Computed values

## Ba2Cu2SO3 (space group Fmmm, orthorhombic)
HSE12s results
remark: doubtful: the cell and its end members may not have kept one structure
ΔE_mix vs. P4/mmm BaCuO2 and P4/mmm BaCuS2: 160.7 meV per atom

## Ba2Cu2S3O (space group Fmmm, orthorhombic)
r2SCAN meta-GGA results
remark: doubtful: the cell and its end members may not have kept one structure
ΔE_mix vs. P4/mmm BaCuO2 and P4/mmm BaCuS2: 98.03 meV per atom